First-principles data

| compound | case | functional | remark | result |
|---|---|---|---|---|
| O interstitial near the amorphous HfO2/amorphous InGa3Zn2O8 interface | 0.3 Å from interface 1 on the a-InGa3Zn2O8 side, q = +1: 1 O + 2 Zn neighbours, q = -2: 2 Hf + 2 Zn neighbours | HSE06 hybrid DFT | one site in one model; this method missed its lab check | isotropic hyperfine coupling constant A_iso of the 17O nucleus with the most spin density, charge state -1 -65.6 MHz |
| interstitial O near the interface of amorphous Al2O3 on amorphous SiO2 | 2.7 Å into the amorphous Al2O3 from interface 1, bonded to 1 Al + 1 Si at charge 0, bonded to 3 Al at charge -2 | HSE06 hybrid DFT | one site in one model; its depth differs with its charge; this method missed its lab check | isotropic hyperfine coupling constant A_iso of the 17O nucleus with the most spin density, charge state -1 -61.1 MHz |
| Ga-for-Si substitution near the interface of a-SiO2 capping a-InGaZnO4 (model 2) | a-SiO2 side, 5.7 Å from interface 1, site with 4 O nearest neighbors | HSE06 hybrid DFT | one site in one model; this method missed its lab check | isotropic hyperfine coupling constant A_iso of the 17O nucleus with the most spin density, charge state 0 -45.0 MHz |
| Cu_Ga defect near the interface between amorphous Al2O3 and the amorphous InGa3Zn2O8 beneath it | a-InGa3Zn2O8 side, 0.4 Å from interface 1, site with 4 O nearest neighbors | HSE06 hybrid DFT | one site in one model; its depth differs with its charge; this method missed its lab check | isotropic hyperfine coupling constant A_iso of the 17O nucleus with the most spin density, charge state +3 -51.7 MHz |
| O interstitial near the amorphous ZrO2/amorphous Al2O3 interface | z = 0.9 Å into a-Al2O3 (z = 0 at interface 1), bonding neighbors: q = +2, 2 Al + 1 Zr, and q = -2, 3 Al | HSE06 hybrid DFT | one site in one model; its depth differs with its charge; this method missed its lab check | isotropic hyperfine coupling constant A_iso of the 17O nucleus with the most spin density, charge state -1 -89.0 MHz |
| O interstitial near the amorphous HfO2/amorphous InGaZn4O7 interface | interface 2, 0.3 Å deep in a-HfO2, charge +2 bonded to 1 O, charge -2 bonded to 1 Hf + 1 In + 1 Zn | HSE06 hybrid DFT | one site in one model; this method missed its lab check | isotropic hyperfine coupling constant A_iso of the 17O nucleus with the most spin density, charge state -1 -55.2 MHz |
| C substituting for Si close to the interface between SiO2 and 4H-SiC(11-20) | a-SiO2 side, 2.1 Å from interface 2, site with 4 O nearest neighbors | HSE06 hybrid DFT | one site in one model; this method missed its lab check | isotropic hyperfine coupling constant A_iso of the 17O nucleus with the most spin density, charge state +1 -41.7 MHz |
| aluminum on the indium site with added fluorine near the interface of a-HfO2 on a-In2O3 | 0.3 angstroms inside the In2O3 (amorphous) from interface 1 | HSE06 hybrid DFT | one site in one model; its depth differs with its charge; this method missed its lab check | isotropic hyperfine coupling constant A_iso of the 17O nucleus with the most spin density, charge state 0 -72.9 MHz |